| Compound | Theory | Remark | Result |
|---|---|---|---|
| a-La0.6Ta0.4O1.9 | r²SCAN+rVV10 | a learned potential made the glass | isochoric specific heat capacity from harmonic phonons at 500 K 0.353 J/g·K; isochoric specific heat capacity from harmonic phonons at 600 K 0.363 J/g·K |
| a-Te0.4Ge0.34Se0.26 | r²SCAN+rVV10 | a learned potential made the glass | isochoric specific heat capacity from harmonic phonons at 500 K 0.255 J/g·K; isochoric specific heat capacity from harmonic phonons at 600 K 0.256 J/g·K |
| amorphous Hf38Zr29La21Al12 oxide | r²SCAN+rVV10 | a learned potential made the glass | isochoric specific heat capacity from harmonic phonons at 500 K 0.406 J/g·K; isochoric specific heat capacity from harmonic phonons at 600 K 0.419 J/g·K |
| amorphous Ge13Sb5Se82 | r²SCAN+rVV10 | a learned potential made the glass | isochoric specific heat capacity from harmonic phonons at 100 K 0.219 J/g·K; isochoric specific heat capacity from harmonic phonons at 150 K 0.259 J/g·K; isochoric specific heat capacity from harmonic phonons at 200 K 0.279 J/g·K; isochoric specific heat capacity from harmonic phonons at 250 K 0.289 J/g·K; isochoric specific heat capacity from harmonic phonons at 300 K 0.295 J/g·K; isochoric specific heat capacity from harmonic phonons at 400 K 0.302 J/g·K |
| a-Hf0.6Zr0.28Al0.12O1.94 | r²SCAN+rVV10 | a learned potential made the glass | isochoric specific heat capacity from harmonic phonons at 100 K 0.131 J/g·K; isochoric specific heat capacity from harmonic phonons at 150 K 0.200 J/g·K; isochoric specific heat capacity from harmonic phonons at 200 K 0.256 J/g·K; isochoric specific heat capacity from harmonic phonons at 250 K 0.298 J/g·K; isochoric specific heat capacity from harmonic phonons at 300 K 0.328 J/g·K; isochoric specific heat capacity from harmonic phonons at 400 K 0.368 J/g·K |
| a-Zr0.54Al0.23Sc0.23O1.77 | r²SCAN+rVV10 | a learned potential made the glass | isochoric specific heat capacity from harmonic phonons at 500 K 0.646 J/g·K; isochoric specific heat capacity from harmonic phonons at 600 K 0.670 J/g·K |
| amorphous aluminum silicon boron oxynitride (Al0.53Si0.39B0.08O0.956N0.493) | r²SCAN+rVV10 | a learned potential made the glass | isochoric specific heat capacity from harmonic phonons at 500 K 1.00 J/g·K; isochoric specific heat capacity from harmonic phonons at 600 K 1.07 J/g·K |
| a-Se0.59Ge0.41 | r²SCAN+rVV10 | a learned potential made the glass | isochoric specific heat capacity from harmonic phonons at 100 K 0.225 J/g·K; isochoric specific heat capacity from harmonic phonons at 150 K 0.270 J/g·K; isochoric specific heat capacity from harmonic phonons at 200 K 0.291 J/g·K; isochoric specific heat capacity from harmonic phonons at 250 K 0.303 J/g·K; isochoric specific heat capacity from harmonic phonons at 300 K 0.310 J/g·K; isochoric specific heat capacity from harmonic phonons at 400 K 0.317 J/g·K |